Crystal & Functional & Remark & 0 K thermochemical limit for the reaction [eV] \\
\hline
dissociative attachment process e + ZrHCl3 → Cl + ZrHCl2⁻ in the gas phase & ωB97M-V//ωB97X-D3(BJ) & not checked against measurements; a ground state's spin is unsure & 3.76 \\